First-principles data

Calculations on F diffusion along the coincidence interface of Rh(111) with N-terminated wurtzite AlN(000-1) (matched at 4:3 surface cells, rotated by 30°, AlN strained by -0.1% and -0.1%) with RPBE (remark: the same calculation in r2SCAN missed its lab check; an idealized interface) yield a migration barrier of the F_Rh–V_Rh complex in the [-101] direction of 1.47 eV and a migration barrier of the F_Rh–V_Rh complex in the [1-21] direction of 1.47 eV.